DFT results

FrKNaSb [P-3m1] / DFT-PBEsol / conduction-band effective mass 0.10 m_0
CaCu2O2 [I4_1/amd] / r²SCAN+D4 / conduction-band effective mass 0.26 m_0